SOGGA predicts that Ba substituting for Sr in SrCa2Ga2 (space group I4/mmm) (1 in 5) (remark: doubtful: it includes the strain energy of another functional's geometry) has a substitution energy E_sub of -0.02 eV.
r²SCANh predicts that CdZn3SeTe3 (space group Cm) has a calculated band gap of 1.83 eV.
DFT-PBEsol gives Se₄Ta₂Ti (space group C2/m) an atomic volume of 19.1 Å3/atom.
DFT (r2SCAN) gives neutral antisite In on the Sb sublattice (InSb) (site 2 of 2) in ordered InAs₀.₂₅Sb₀.₇₅ (space group I4̄2m) (periodic cell with 32 atoms) an average nearest-neighbor outward relaxation at the defect site of 0.019 angstrom and a largest displacement of a host atom of 0.094 angstrom.
hybrid DFT (HSE06) predicts that a (112̄0)-oriented film of SSc₂Si (~7 Å thick ({110} of the parent cubic lattice), outermost Sc replaced by Ga) has a calculated band gap of 0.00 eV.
DFT (r2SCAN) gives a (110)-oriented surface of ordered FrBr₀.₄I₀.₆ (space group C2/m) (15.2 Å slab) an E_vac − E_VBM of 5.29 eV.
hybrid DFT (HSE06) gives CoFeNi₃ (space group I4mm) a net magnetic moment μ of 1.47 μB per atom.
HISS gives the neutral F self-interstitial (Fᵢ) in B₂F₈V (space group C2/m) (periodic cell with 33 atoms) a calculated energy gap between occupied and unoccupied states of 3.556 eV, a net μ_spin per cell of 8 Bohr magnetons and a maximum spin magnetic moment on a single atom of 2.477 Bohr magnetons.